crystal  symmetry  functional  polycrystalline shear modulus in the Voigt-Reuss-Hill approximation [GPa]  Young's modulus (Voigt–Reuss–Hill average) [GPa]  Voigt-Reuss-Hill Poisson ratio ν_VRH  polycrystalline P-wave velocity [km/s]  aggregate shear-wave velocity VS [km/s]  Debye temperature derived from elastic moduli [K]
BaPbHf₂O₆  No. 25  MACE-MPA-0+D3(BJ) (machine-learned potential)  84.11  214.9  0.277  5.471  3.037  412.8